Computed values

* Mg2ZnO3 (space group Cmmm), neutral O vacancy (site 2 of 4), 48-atom cell: r²SCAN mean outward shift of the defect site's first shell of neighbours -0.042 Å, largest shift of a host atom 0.403 Å